{"compound": "Hf2Si2TeS", "space_group": "P4mm", "method": "DFT-LDA", "remark": "doubtful: it includes the strain energy of another functional's geometry", "alloy formation enthalpy from the P4/nmm parent compounds HfSiS and HfSiTe [meV per atom]": 37.24}
{"compound": "Hf4Si4TeS3", "space_group": "I4mm", "method": "GGA-PBEsol", "alloy formation enthalpy from the P4/nmm parent compounds HfSiS and HfSiTe [meV per atom]": 56.71}